Calculated properties

* orthorhombic HfO2 in Pca21, Y on the Hf site adjacent to Ta on the Hf site, charge +1, spin 1/2, about C1 symmetry, nucleus: Hf with 7 O at 2.05 to 2.21 Å, 2.15 Å from the atom with the most spin: PBEsol on HSE06 geometries (remark: the electron may be partly the host's own; the isotropic part lacks core polarization) isotropic ¹⁷⁷Hf hyperfine coupling a -14.9 MHz, axial ¹⁷⁷Hf hyperfine coupling b (A∥ = a + 2b) 0.43 MHz